r2SCAN meta-GGA predicts that Mg2Pd3Ga2 in C2/m has an ε″ (interband, 0.5 eV) of 55, an ε″ (interband, 0.75 eV) of 28, an ε″ (interband, 1 eV) of 22, an ε″ (interband, 1.25 eV) of 19, an ε″ (interband, 1.5 eV) of 19 and an ε″ (interband, 2 eV) of 13.
r2SCAN meta-GGA gives PtAgAu in C2/m, No. 12 an ε″ (interband, 0.5 eV) of 48, an ε″ (interband, 0.75 eV) of 40, an ε″ (interband, 1 eV) of 29, an ε″ (interband, 1.25 eV) of 22, an ε″ (interband, 1.5 eV) of 21 and an ε″ (interband, 2 eV) of 22.
r2SCAN meta-GGA predicts that Zr2PtAl3 in R-3m, No. 166 has an ε″ (interband, 3 eV) of 12 and an ε″ (interband, 5 eV) of 13.
r2SCAN meta-GGA predicts that ScAgBi2 in P4/mmm, No. 123 has an ε″ (interband, 0.5 eV) of 55, an ε″ (interband, 0.75 eV) of 28, an ε″ (interband, 1 eV) of 23, an ε″ (interband, 1.25 eV) of 21, an ε″ (interband, 1.5 eV) of 20 and an ε″ (interband, 2 eV) of 19.
r2SCAN meta-GGA gives Cu4Au3Ga in Immm, No. 71 an ε″ (interband, 0.5 eV) of 158, an ε″ (interband, 0.75 eV) of 75, an ε″ (interband, 1 eV) of 48, an ε″ (interband, 1.25 eV) of 20, an ε″ (interband, 1.5 eV) of 11 and an ε″ (interband, 2 eV) of 8.3.
r2SCAN meta-GGA gives SrRh3Ge2 in Imma, No. 74 an ε″ (interband, 0.5 eV) of 33, an ε″ (interband, 0.75 eV) of 18, an ε″ (interband, 1 eV) of 18, an ε″ (interband, 1.25 eV) of 20, an ε″ (interband, 1.5 eV) of 23 and an ε″ (interband, 2 eV) of 19.
r2SCAN+rVV10 gives Ag2MgCl5 in C2/m an ε″ (interband, 3 eV) of 0.34 and an ε″ (interband, 5 eV) of 1.0.
r2SCAN meta-GGA predicts that RhPd5In6 in Cmmm, No. 65 has an ε″ (interband, 3 eV) of 9.0 and an ε″ (interband, 5 eV) of 7.2.
r2SCAN meta-GGA predicts that Mg14ZnSi in Amm2, No. 38 has an ε″ (interband, 3 eV) of 4.0 and an ε″ (interband, 5 eV) of 0.77.
r2SCAN meta-GGA predicts that Ru3PdAl4 in Pmmm, No. 47 has an ε″ (interband, 0.5 eV) of 48, an ε″ (interband, 0.75 eV) of 32, an ε″ (interband, 1 eV) of 18, an ε″ (interband, 1.25 eV) of 11, an ε″ (interband, 1.5 eV) of 8.9 and an ε″ (interband, 2 eV) of 12.
r2SCAN+rVV10 gives CoTiSe4 in P2/m, No. 10 an ε″ (interband, 3 eV) of 10 and an ε″ (interband, 5 eV) of 5.9.
r2SCAN meta-GGA gives TiMn4Al3 in P4/mmm an ε″ (interband, 0.5 eV) of 51, an ε″ (interband, 0.75 eV) of 28, an ε″ (interband, 1 eV) of 20, an ε″ (interband, 1.25 eV) of 22, an ε″ (interband, 1.5 eV) of 20 and an ε″ (interband, 2 eV) of 19.